Simulation summary

Calculations on a C atom (in C6H18HfN3; bonded to 3 H and N; one of 6 alike) of the adsorbed product of the step C-H* + Hf(NMe2)4 → C-Hf(NMe2)3* + HNMe2 on hydrogen-terminated diamond(111) with one H per top C atom (coverage 1.14 × 10¹⁴ cm⁻²) with r²SCAN+rVV10 (remark: the product may have lower forms) yield a length of the shortest carbon–hydrogen bond of 1.09 Å, a C-H bond length (max) of 1.10 Å, a length of the C–N bond of 1.45 Å and a vertical distance above the highest heavy atom of the adsorbate-free surface of 4.1 Å.

Calculations on Ag at the hcp Ru Σ13 (31$\bar{4}$0)[0001] symmetric tilt boundary (1 solute atom per 0.83 nm²) with RPBE (remark: only its sign in r2SCAN was checked against measurements; the host has moments that may be an artifact) yield a Rice-Wang ΔW$_{sep}$ per solute, most favorable free-surface site on either side of the fracture (< 0 embrittling) of -1.34 eV.

With r2SCAN, we obtain for MgZnO$_{2}$(Pmc21):Ce_Mg 12.5%, 2.6×10²¹ cm⁻³ (ordered alloy, neutral dopants in a periodic supercell, undoped r2SCAN lattice parameters, without SOC) (remark: not checked against measurements) a mean energy of the second-lowest majority-spin Ce f level in the conduction band (above the valence band edge) of 5.20 eV, a bottom of the second-lowest majority-spin Ce f level in the conduction band (above the valence band edge) of 4.61 eV, a top of the second-lowest majority-spin Ce f level in the conduction band (above the valence band edge) of 6.17 eV, a filling of the second-lowest majority-spin Ce f level in the conduction band of 0.0 % and a share on Ce of the second-lowest majority-spin Ce f level in the conduction band of 87 %.

With HSE06, we obtain for the B$_{\mathrm{N}}$ defect in zinc-blende boron nitride (charge +1, spin 1/2, about Cs symmetry, nucleus: B with 4 N at 1.55 to 1.57 Å, 4.0 Å from the atom with the most spin, mean of 2 alike) (remark: the ground state is unsure; in a test radical the isotropic part was over 25% off the all-electron value) an isotropic ¹¹B hyperfine coupling constant of 6.66 MHz and a ¹¹B anisotropic hyperfine constant b (A∥ = a + 2b) of 1.80 MHz.